First-principles data

According to r2SCAN meta-GGA, SnO₂:I (P42/mnm, 3.12% of the O sublattice, [I] = 1.7×10²¹ cm⁻³) (neutral dopant superlattice, lattice fixed at the undoped r2SCAN value, C_s site, without SOC) (remark: the same calculation in HSE06 missed its lab check; the host is distorted throughout the cell; another form is close in energy, and other methods may prefer it) has an electron optical mass of 0.490 m0 and a ħω_p of 2.20 eV.

At the LAK on r2SCAN geometries level, Bi-substituted Si₃Ge (P-4m2, 3.12% of Ge atoms replaced, dopant density 3.8×10²⁰ cm⁻³) (neutral dopants arranged periodically in an ordered alloy, fixed undoped r2SCAN cell, without spin-orbit interaction) (remark: the same calculation in HSE06 missed its lab check; the sampled k-points may miss some valleys) shows an electron optical mass of 0.426 m0 and a ħω_p of 1.10 eV.

At the r2SCAN meta-GGA level, BP (space group F-43m) doped with C to 1.3×10²¹ cm⁻³ (3.12% substitution of B) (neutral dopants in a periodic supercell, undoped r2SCAN lattice parameters, without SOC) (remark: the same calculation in HSE06 missed its lab check; the mass is rough, as the band is strongly mixed) shows an electron optical mass of 0.433 m0 and a ħω_p of 2.07 eV.

At the LAK on r2SCAN geometries level, InSb:Si (F-43m, N_Si = 9.0×10²⁰ cm⁻³, 6.25% of In sites) (non-SOC calculation, ordered array of charge-neutral dopants, undoped r2SCAN+rVV10 cell parameters) (remark: the same calculation in HSE06 missed its lab check; the sampled k-points may miss some valleys) shows an electron optical mass of 0.213 m0 and a ħω_p of 2.41 eV.

At the r2SCAN on r2SCAN+rVV10 geometries level, 2H-WSe2 (P63/mmc) with Cl on 1% of the Se sites (3.2×10²⁰ cm⁻³) (bulk layered crystal, periodic array of neutral dopants, at the undoped r2SCAN+rVV10 lattice, no spin-orbit coupling) (remark: the same calculation in HSE06 missed its lab check) shows an electron optical mass of 0.644 m0 and a ħω_p of 0.831 eV.

At the LAK on r2SCAN geometries level, InGaZnO₄ (R3m) with [Sn_Zn] = 7.7×10²⁰ cm⁻³ (6.25% of all Zn sites) (crystalline, separate Ga and Zn layers, periodic dopants (q = 0), undoped r2SCAN cell, w/o SOC) (remark: the same calculation in HSE06 missed its lab check) shows an electron optical mass of 0.504 m0 and a ħω_p of 2.05 eV.

At the TASK on r2SCAN geometries level, Si_B-doped cubic BN (F-43m) at 6.25% B-site occupancy (5.3×10^21 cm^-3) (neutral dopants in a periodic supercell, undoped r2SCAN lattice parameters, without SOC) (remark: the same calculation in HSE06 missed its lab check) shows an electron optical mass of 0.439 m0 and a ħω_p of 4.09 eV.

At the TASK on r2SCAN geometries level, cubic BN (F-43m) with Sn on 6.25% of the B sites (5.3×10²¹ cm⁻³) (periodic array of neutral dopants, at the undoped r2SCAN lattice, no spin-orbit coupling) (remark: the same calculation in HSE06 missed its lab check; the mass is rough, as the band is strongly mixed) shows an electron optical mass of 0.571 m0 and a ħω_p of 3.58 eV.

According to LAK on r2SCAN+rVV10 geometries, HfS₂:Cl (space group P-3m1) with Cl substituting 2.08% of S, [Cl_S] = 6.2×10²⁰ cm⁻³ (non-SOC calculation, bulk layered phase, ordered array of charge-neutral dopants, undoped lattice constants from r2SCAN+rVV10) (remark: the same calculation in HSE06 missed its lab check) has an electron optical mass of 0.762 m0 and a ħω_p of 1.06 eV.

At the LAK on r2SCAN geometries level, anatase TiO₂:W (I41/amd) with W_Ti on 3.12% of Ti sites, 9.1×10²⁰ cm⁻³ (neutral dopants in a periodic supercell, undoped r2SCAN lattice parameters, without SOC) (remark: the same calculation in HSE06 missed its lab check; the band is ill-defined at some k-points) shows an electron optical mass of 1.14 m0 and a ħω_p of 1.49 eV.

According to LAK on r2SCAN geometries, MgZnO2 (Pmc21) with In on 6.25% of the Mg sites (1.3×10²¹ cm⁻³) (ordered alloy, periodic array of neutral dopants, at the undoped r2SCAN lattice, no spin-orbit coupling) (remark: the same calculation in HSE06 missed its lab check) has an electron optical mass of 0.544 m0 and a ħω_p of 1.83 eV.